Calculated properties

MgAl₂ [Cmmm], neutral Al vacancy (site 3 of 3), 36-atom supercell by r²SCAN+rVV10 => density of states within about 0.4 eV of the Fermi level 0.395 states/eV per atom
C15 MgZn₂, substitutional Ag impurity at the Zn site, substitution level 1/16 by PBEsol (remark: doubtful: the k-mesh, or the interpolation on it, may be too coarse) => density of states within about 0.4 eV of the Fermi level 0.286 states/eV per atom
In₈N₇As [Cm], substitutional Zn impurity at the In site (site 8 of 8), 12.5% Zn substitution by PBE+rVV10L (remark: doubtful) => density of states within about 0.4 eV of the Fermi level 0.164 states/eV per atom
HfSnTe₂Se₂, two-dimensional structure by WC => density of states within about 0.4 eV of the Fermi level 0.286 states/eV per atom
ordered W₀.₅Mo₀.₅AsI [Pm] by LDA => density of states within about 0.4 eV of the Fermi level 0.435 states/eV per atom
ordered InTe₀.₅Se₀.₅ [P4/mmm] by LDA => density of states within about 0.4 eV of the Fermi level 0.374 states/eV per atom, energy of mixing from InTe and InSe in the Fm-3m structure 28.50 meV/atom
ordered TiSi₀.₅Ge₀.₅ [C2/m] by r2SCAN => density of states within about 0.4 eV of the Fermi level 0.564 states/eV per atom
Ru2Pt [R32], Cu substituting for Ru (next to 6 Pt and 6 Ru), 1 in 16 by LDA => density of states within about 0.4 eV of the Fermi level 1.137 states/eV per atom